Simulation summary

When a neutral aluminum monovacancy (V(Al)) (site 1 of 4) in Al4As8GaIn3 [#6] (32-site supercell) is calculated with PBEsol+D3(BJ), the theoretical widest gap near the Fermi level is 0.475 eV and the theoretical gap between filled and empty levels is 0.000 eV. When a nickel-for-aluminum substitution (Ni(Al)) in 3R-silver aluminate (1/7 substitution) is calculated with OFR2 (remark: doubtful: it includes the strain energy of another functional's geometry), the substitution energy is 5.4 eV. We ran DFT-r2SCAN on a neutral palladium antisite on the aluminum site (Pd(Al)) in Al2Pd5 [#2] (28-site supercell) and found that its density of states within about 0.4 eV of the Fermi level is 0.425 states/eV per atom. We ran DFT-PBEsol on Cd3Cl8K3O [#1] (closely spaced dopants) and found that its net spin moment of the cell is 2 μB, its largest spin moment on one atom is 0.839 μB and its interaction energy of the pair (negative for attraction) is -0.098 eV.